PW6B95-D3(BJ)//ωB97X-D3(BJ) run on the gas-phase oxidative addition Rh(CH2CHCH2)(CO)2 + HBr → RhH(CH2CHCH2)Br(CO)2 (remark: the same calculation in ωB97M-V missed its lab check on activation energies) finished: 298 K activation enthalpy for the singlet channel measured from the separated-reactant asymptote = 45.9 kJ mol⁻¹
rev-vdW-DF2 run on a-Si₃N₄ with NH₂ and NH surface densities of 4.3 and 4.3 nm⁻², band of the Si-N stretch of NH bonded to two Si (mixed with the Si-N stretch of NH2 bonded to Si; one mode per cell) at the reacting site after the step N-H* + Hf(NMe2)4 → N-Hf(NMe2)3* + HNMe2, cell covering 1.2 square nanometres (remark: such values missed their lab check in r2SCAN+rVV10; one small patch, and a learned potential made the glass; the product may have lower forms) finished: wave number (harmonic) = 860 cm-1
r2SCAN run on SiO₂ (silicon dioxide) (P4₂/mnm), rutile-type, tension parallel to [001] (other stress components fully relaxed) finished: transverse strain ε_⊥ orthogonal to [100] and the load under an applied tensile strain of 15% = -3.6 %
r2SCAN-D4//rev-vdW-DF2 run on sublimation Fe2(ptac)4(OEt)2(s) → Fe2(ptac)4(OEt)2(g), molecular crystal, SG P1̄, 1 f.u./primitive cell (remark: the same calculation in rev-vdW-DF2 missed its lab check on differences between like compounds) finished: energy of sublimation in the static-lattice approximation = 159.8 kJ mol⁻¹, enthalpy of sublimation at 298 K, estimated as the static sublimation energy minus 2RT = 154.8 kJ mol⁻¹, D4 London dispersion contribution to the sublimation energy (no vibrations) = 109.3 kJ mol⁻¹
PBEsol run on InP (indium(III) phosphide) (F4̄3m), ordered alloy with As substituting for 1 of 8 P atoms, F4̄3m In₈P₇As simulation cell, zero net charge finished: average lattice parameter a referred to the host unit cell = 5.904 Å
harmonic transition-state theory on r2SCAN+rVV10//rev-vdW-DF2 run on reaction CoCp(CO)2* → CoCp(CO)* + CO* on Co/Si-terminated CoSi(100) precovered with 15.4 H per nm², 1.56 nm² of surface per periodic cell (remark: the same calculation in rev-vdW-DF2 missed its lab check on clean surfaces' barriers; the barrier may be too high, as the path starts above the reactants' lowest state; the slab's lower magnetic state isn't used; may be too fast, as any rise to the separated fragments isn't counted) finished: log10(k_f/s⁻¹) at 200 °C = 5.4, log10(k_f/s⁻¹) at 300 °C = 6.6, log10(k_f/s⁻¹) at 400 °C = 7.5, log10 of the reactive sticking coefficient at 300 °C, neglecting site blocking by the layer = 0.0
binary-encounter-Bethe (BEB) theory on G0W0 levels//ωB97X-D3(BJ) run on gaseous Ti(OH)4, name: tetrahydroxotitanium (remark: not checked against measurements) finished: total electron ionization cross section at 100 eV = 11.9 Å², total electron ionization cross section at 200 eV = 10.2 Å², total electron ionization cross section at 500 eV = 6.40 Å², total electron ionization cross section at 1000 eV = 3.98 Å²
transition-state theory on PBEsol with r2SCAN+rVV10's prefactor run on a single Mn adatom on Ru(0001) under 3% of biaxial compression (remark: not checked against measurements) finished: hopping rate per path in the easiest direction at 25 °C = 3.6e+09 s⁻¹, hopping rate per path in the easiest direction at 100 °C = 1.3e+10 s⁻¹, hopping rate per path in the easiest direction at 250 °C = 5.5e+10 s⁻¹